- monoclinic HfO2, interstitial Co, μ_tot(q = +2) = 1 μB, μ_tot(q = +1) = 2 μB: DD-r²SCAN (remark: a lower electronic state was found; the host also self-traps holes; such values missed their lab check) vertical emission energy if radiative (hole capture at charge +1) 2.14 eV, vertical photoionization energy (hole release from charge +2) 4.80 eV